DFT results

With GGA-PBEsol, we obtain for the tetragonal Hf$_{2}$MnRh(110) surface [P4/mmm, tetragonal] (t$_{film}$ = 11.2 Å) a specific surface energy of 2.39 J m-2.